Simulation summary

Task: estimate the GFN1-xTB (tight binding) result for a sheet of Mo2WSeS5 (remark: doubtful: the cell and its end members may not have kept one structure).
Answer: ΔE$_{mix}$ vs. isostructural 2D Mo$_3$SeS$_5$ and 2D W$_3$SeS$_5$ -3.214 meV/atom